compound; space group; system; method; remark; net moment [μB/atom]
RaMnSeO6; P312; at 6 GPa; MS0; -; 0.3
CrS; P63/mmc, no. 194; biaxially strained by +2.4% in the (0001) plane; BEEF-vdW; -; 0.0
MnFe15; Pm-3m; -; r²SCAN; doubtful: the run may have ended in a false, metastable or unconverged electronic or spin state; 2.7
PuTl3; Pm-3m, no. 221; -; LDA (VWN); -; 0.0
post-perovskite Mn2O3; -; -; AM05; -; 1.5
C10H6Br2CuI4N2; P-1, no. 2; -; PBEsol+D3(BJ); -; 0.0
KTiCl3; P63/mmc, no. 194; -; GGA-PBEsol; doubtful; 0.2
MoPtAgAl; F-43m; -; r²SCAN; -; 0.4
CuNb2O6; P42/mnm, no. 136; -; optB86b-vdW+U; -; 0.1
RbPuCO5; P63/mmc; -; r²SCAN; -; 0.4
TiCo5Pt4; P4/mmm, no. 123; -; WC; -; 0.9
BaIrSnO6; P312; -; r²SCAN; -; 0.3
Mn6CN2; P-31m; at 15 GPa; DFT-LDA; doubtful: it relaxed to a cell whose proportions differ from the given one's by over 8%; 0.0
Co3GeTe2; P63/mmc, no. 194; -; rev-vdW-DF2; -; 0.2
Cs2CrClBr5; I4mm, no. 107; -; LAK; -; 0.2
Ta2RuCo; P4/mmm, no. 123; P = 8 GPa; WC; -; 0.0